Computed values

* orthorhombic HfSnSi₂O₈ (Imm2, orthorhombic), ε_biax = +1.6% in the (001) plane: PET-OMAD-S (machine-learned potential) cell volume per atom 10 A^3/atom
* rhombohedral SbB₅N₆ (R32, rhombohedral): GFN1-xTB (tight binding) min. optical phonon freq. at Γ (imag. as negative) -636.1 1/cm
* monoclinic PbSi₅Ge₆ (C2, monoclinic): DFT (PBE) calculated E_gap 0.3 eV
* Th3Si2 (P4/mbm), +2% biaxial strain in the (100) plane, other dimensions held: r2SCAN meta-GGA ⟨d_NN⟩ 2.907 Å, minimum first-shell distance around Th 3.146 Å, distance from Th to its farthest first-shell neighbor 3.624 Å
* rhombohedral Sc₄YN₅ (R-3m, rhombohedral): PET-OMat-S (machine-learned potential) cell volume per atom 12 A^3/atom
* rhombohedral AgLuPF (R3m, rhombohedral), pressure: 8 GPa: PBE+D3(BJ) cell volume per atom 15 A^3/atom
* orthorhombic SiCO₄ (Cmmm, orthorhombic), pressure: 1 GPa: PBE+D3(BJ) cell length a 6.022 Å, b-axis lattice constant 6.297 Å, lattice constant c 2.410 Å, mass density 3.782 g cm⁻³, ⟨d_NN⟩ 1.623 Å, minimum first-shell distance around Si 1.669 Å
* trigonal Al₃B₅N₈ (P3m1, trigonal): DFT-LDA average DOS within approximately ±0.4 eV of the Fermi level 0.177 states/eV per atom
* WMo (R-3m): PET-OMat-S (machine-learned potential) relative energy vs. the P21/m polymorph 398.1 meV per atom
* orthorhombic Pd₄GeSi (Pmmn, orthorhombic), pressure: 4 GPa: DFT (PBE) calculated E_gap 0.0 eV
* hexagonal Bi₄Cr₈Ba₃ (P6₃mc, hexagonal): DFT (PBE) cell length a 10.25 Å, lattice constant c 8.149 Å
* cubic VNb₃N₄ (Pm-3m, cubic): revPBE (remark: doubtful: it includes the strain energy of another functional's geometry) formation energy -0.8 eV/atom
* Sr6Cr2Rh3O15 (R32): PBE+U cell length a 9.798 Å, lattice constant c 13.12 Å
* gallium mononitride, shear strain of +1.8% between the [0001] and [11-20] directions: DFT (PBE) ε_s 11 [experiment: unstrained GaN (wurtzite, P63mc): static permittivity = 8.9 (298 K)]
* tetragonal CsBrF (I4/mmm, tetragonal), (001)-plane biaxial strain: +1.5%, cell clamped out of plane: DFT (PBE) calculated smallest direct gap 2.478 eV
* BiSnSbTe₄, two-dimensional (2D) nanosheet: DFT (PBE) directional harmonic mean hole mass ⟨1/m_h*⟩⁻¹ 0.205 mₑ
* orthorhombic W₂GeSi₃ (Amm2, orthorhombic), ε_biax = -1.5% in the (100) plane: PET-OMAD-S (machine-learned potential) cell volume per atom 13 A^3/atom
* rhombohedral Ga₂In₂P₃As (R3m, rhombohedral), ε_biax = +3% in the (0001) plane: RPBE cell volume per atom 27 A^3/atom
* orthorhombic tin(II) oxide (Pmn2₁, orthorhombic): PBE+D3(BJ) mass density 6.032 g cm⁻³, ⟨d_NN⟩ 2.153 Å [experiment: SnO (cubic or tetragonal): density = 6.446 g/cm³]
* trigonal MoWSSe₃ (P3m1, trigonal), ε_biax = +3% in the (0001) plane: PBE+D3(BJ) strain along the (0001) plane normal -1.105 %
* trigonal magnesium tin nitride (P3m1, trigonal): r2SCAN+D3(BJ) cell volume per atom 14 A^3/atom
* orthorhombic Au₂CaBaSi₂ (Pmm2, orthorhombic), uniaxial [001] strain of -4.5%: PET-OMAD-S (machine-learned potential) elastic strain energy 13.98 meV per atom, uniaxial stress σ (positive in tension) -4.226 GPa
* trigonal InRhLi₂O₄ (P-3m1, trigonal): DFT (PBEsol) calculated smallest direct gap 0.378 eV
* trigonal Hg₄SSeTe₂ (P3m1, trigonal): Stillinger-Weber (force field) min. optical phonon freq. at Γ (imag. as negative) 15.32 1/cm
* orthorhombic Ag₃InO₂ (Cmce, orthorhombic): DFT-LDA cell volume per atom 18 A^3/atom
* monoclinic Pd₃PtGeSi₃ (Pm, monoclinic): MACE-MPA-0 (machine-learned potential) min. optical phonon freq. at Γ (imag. as negative) 62.86 1/cm
* Mg4HfZrO8 (C2/m): rVV10 CBM effective mass 1.17 mₑ
* Nb3Cr2N5 (C2/m), +1.2% biaxial strain in the (100) plane: DFT (PBE) cell volume per atom 10 A^3/atom
* orthorhombic CuSbF₂Br₂ (Pmn2₁, orthorhombic), with the lattice vectors of CuSbF₂Cl₂: PBE+D3(BJ) ⟨d_NN⟩ 2.262 Å, average distance from the Br site to its first coordination shell 2.486 Å
* NaCl-type yttrium monoselenide, ε_biax = +2.4% in the (001) plane: MACE-MPA-0 (machine-learned potential) elastic strain energy 15.74 meV per atom, average in-plane stress (tensile positive) 4.056 GPa
* rhombohedral CdSb₂TiS₆ (R3, rhombohedral): DFT-LDA calculated smallest direct gap 0.860 eV
* tetragonal H₄ScNF₄ (I4/mcm, tetragonal), pressure: 4 GPa: DFT-LDA calculated E_gap 6.1 eV